{"formula": "rhombohedral CuFeTi2O6", "sg": "R3", "case": "Ga on the Ti site (GaTi) (site 2 of 2), 1 in 8", "xc": "GGA-PBE", "net spin magnetisation per cell [μB]": 19, "maximum local spin moment [μB]": 3.885}
{"formula": "orthorhombic Tl6SeI5", "sg": "Imm2", "case": "far pair", "xc": "r2SCAN+rVV10", "remark": "doubtful", "net spin magnetisation per cell [μB]": 0.000, "maximum local spin moment [μB]": 0.000, "energy of the pair relative to the two isolated defects [eV]": -0.230}
{"formula": "tetragonal ordered Hf0.75Zr0.25O2", "sg": "I-42m", "case": "Bi on the Hf site (BiHf) (site 1 of 2), 1 in 6", "xc": "GGA-PBEsol", "net spin magnetisation per cell [μB]": 0.958, "maximum local spin moment [μB]": 0.172}
{"formula": "monoclinic Ga4Al3As7", "sg": "Cm", "case": "neutral vacancy on the Ga sublattice (VGa) (site 4 of 4), 42-atom cell", "xc": "GGA-PBE", "remark": "doubtful", "net spin magnetisation per cell [μB]": 0.992}
{"formula": "rhombohedral GaBP2", "sg": "R3m", "case": "neutral Cu interstitial defect (Cu_i), under +1.6% of biaxial strain in the (0001) plane ({111} on the underlying cubic axes), 28-atom cell", "xc": "DFT-LDA", "remark": "doubtful", "net spin magnetisation per cell [μB]": 0.000, "maximum local spin moment [μB]": 0.000}
{"formula": "rhombohedral Al2Se3", "sg": "R3", "case": "neutral Al interstitial (Al_i), 40-atom cell", "xc": "GGA-PBEsol", "remark": "doubtful", "net spin magnetisation per cell [μB]": 0.496, "maximum local spin moment [μB]": 0.024}
{"formula": "monoclinic ordered AlP0.2As0.8", "sg": "Cm", "case": "neutral vacancy on the As sublattice (VAs) (site 4 of 4), 30-atom cell", "xc": "GGA-PBEsol", "remark": "doubtful: the moment doesn't fit the electron count, so bands are partly filled on this k-mesh", "net spin magnetisation per cell [μB]": 0.715, "maximum local spin moment [μB]": 0.030}
{"formula": "Cu8O3S", "sg": "P-42m", "case": "neutral S-on-Cu antisite (next to 2 O), 24-atom cell", "xc": "GGA-PBE", "net spin magnetisation per cell [μB]": 0.974, "maximum local spin moment [μB]": 0.170}
{"formula": "hexagonal ordered In0.5Ga0.5Te", "sg": "P-6m2", "case": "Pb on the In site (PbIn), 1 in 8", "xc": "PBE+rVV10L", "remark": "doubtful: the moment doesn't fit the electron count, so bands are partly filled on this k-mesh", "net spin magnetisation per cell [μB]": 0.557, "maximum local spin moment [μB]": 0.074}
{"formula": "monoclinic HfTiGe2Te8", "sg": "Cm", "case": "neutral vacancy on the Ge sublattice (VGe) (next to 3 Te and 1 Ti), 36-atom cell", "xc": "DFT-LDA", "net spin magnetisation per cell [μB]": 0.056, "maximum local spin moment [μB]": 0.010}
{"formula": "Hf5SiN8", "sg": "F-43m", "case": "Al substituting for Hf (6-fold site), 20% Al", "xc": "GGA-PBEsol", "remark": "doubtful: the moment doesn't fit the electron count, so bands are partly filled on this k-mesh", "net spin magnetisation per cell [μB]": 0.826, "maximum local spin moment [μB]": 0.089}
{"formula": "tetragonal Na2CaOF2", "sg": "P4/mmm", "case": "neutral vacancy on the Ca sublattice (VCa), 24-atom cell", "xc": "optB88-vdW", "remark": "doubtful: the moment doesn't fit the electron count, so bands are partly filled on this k-mesh", "net spin magnetisation per cell [μB]": 1.333, "maximum local spin moment [μB]": 0.550}
{"formula": "HgS", "sg": "P63mc", "case": "neutral Hg vacancy (site 3 of 3), 36-atom cell", "xc": "revPBE", "remark": "doubtful", "net spin magnetisation per cell [μB]": 0.452, "maximum local spin moment [μB]": 0.068}
{"formula": "tetragonal ZnInAlS4", "sg": "I-4", "case": "Hg on the In site (HgIn), 1 in 5", "xc": "DFT-LDA", "remark": "doubtful: the moment doesn't fit the electron count, so bands are partly filled on this k-mesh", "net spin magnetisation per cell [μB]": 0.835, "maximum local spin moment [μB]": 0.063}
{"formula": "rhombohedral Zn3Al2S6", "sg": "R3", "case": "N on the S site (NS) (site 3 of 4), 1 in 18", "xc": "GGA-PBEsol", "net spin magnetisation per cell [μB]": 1, "maximum local spin moment [μB]": 0.531}
{"formula": "orthorhombic HfSiO4", "sg": "Cmmm", "case": "Sb on the Si site (SbSi), 1 in 4", "xc": "GGA-PBEsol", "remark": "doubtful", "net spin magnetisation per cell [μB]": 0.240, "maximum local spin moment [μB]": 0.063}
{"formula": "Cd2PI", "sg": "P3m1", "case": "neutral Cd vacancy (4-fold site), 36-atom cell", "xc": "PBE+D3", "remark": "doubtful: the moment doesn't fit the electron count, so bands are partly filled on this k-mesh", "net spin magnetisation per cell [μB]": 1, "maximum local spin moment [μB]": 0.956}
{"formula": "trigonal ordered MoSe0.5Te1.5", "sg": "P3m1", "case": "neutral vacancy on the Te sublattice (VTe) (site 2 of 6), 36-atom cell", "xc": "r2SCAN+rVV10", "net spin magnetisation per cell [μB]": 2, "maximum local spin moment [μB]": 0.615}
{"formula": "C-type Y2O3", "case": "Mg on the Y site (MgY) (site 2 of 2), 1 in 16", "xc": "GGA-PBE", "net spin magnetisation per cell [μB]": 1, "maximum local spin moment [μB]": 0.069}
{"formula": "GaAs", "case": "neutral Ga-on-As antisite defect (GaAs), 32-atom cell", "xc": "DFT-LDA", "remark": "doubtful: the moment doesn't fit the electron count, so bands are partly filled on this k-mesh", "net spin magnetisation per cell [μB]": 0.885, "maximum local spin moment [μB]": 0.112}
{"formula": "trigonal Li3Cl2Br", "sg": "P3m1", "case": "Se on the Br site (SeBr) (site 1 of 2), 12.5% Se", "xc": "r²SCAN", "remark": "doubtful", "net spin magnetisation per cell [μB]": 1}
{"formula": "orthorhombic SbSI", "sg": "Pnma", "case": "Te on the I site (TeI), 1 in 8", "xc": "DFT-LDA", "remark": "doubtful: the moment doesn't fit the electron count, so bands are partly filled on this k-mesh", "net spin magnetisation per cell [μB]": 0.866, "maximum local spin moment [μB]": 0.215}
{"formula": "AlGaP2Se8", "sg": "C2", "case": "Cl substituting for Se (site 3 of 4), 6.25% Cl", "xc": "GGA-PBEsol", "net spin magnetisation per cell [μB]": 1, "maximum local spin moment [μB]": 0.156}
{"formula": "Cu2CaO2", "sg": "I41/amd", "case": "N substituting for O, 25% N", "xc": "PBEsol+U", "net spin magnetisation per cell [μB]": 0.991, "maximum local spin moment [μB]": 0.206}